Calculated properties

1. N at an O vacancy near the interface of amorphous Al2O3 with ZnO(11-20), 0.5 Å into the amorphous Al2O3 from interface 1: r²SCAN (remark: one site in one model; the glass itself may hold the carrier; the same calculation in HSE06 missed its lab check) energy of the 0/-1 transition level relative to the valence-band edge of ZnO 1.18 eV